Q: What does r²SCAN give for MnPd2 (Pnma)?
A: The maximum local magnetic moment is 4.16 μB, the magnetization is 0.00 T, the abs((N_↑ − N_↓)/(N_↑ + N_↓)) at E_F is 0.00 % and the energy by which FM order is favored over the best competing order is -87 meV per magnetic atom.
When it is measured, the ordered moment is 4 μB (orthorhombic, powder, for Mn, sample with 32 at% Mn, neutron diffraction).